{"compound": "gallium mononitride", "space_group": "#36", "system": "Zn at the Ga position, under -1.2% of biaxial strain in the (11-20) plane, 1 in 16", "method": "DFT-PBEsol", "remark": "doubtful", "net spin magnetic moment per cell [μ_B]": 0.170, "largest atomic spin magnetic moment [μ_B]": 0.019}
{"compound": "GaAl2As2P (010)", "space_group": "#8", "system": "10.0 Å film", "method": "HSE06@PBE", "calculated energy gap [eV]": 1.58}